At the rev-vdW-DF2 level, AlF adsorbed on Al/Ir-terminated IrAl(110) shows a shortest Al–Ir bond length between adsorbate and surface of 2.45 Å, a shortest Al(adsorbate)–Al(surface) bond length of 2.89 Å and an internal Al-F bond length of the adsorbate of 1.66 Å. According to rev-vdW-DF2, Al_ad on Ir(111) has a shortest Al–Ir bond length between adsorbate and surface of 2.45 Å.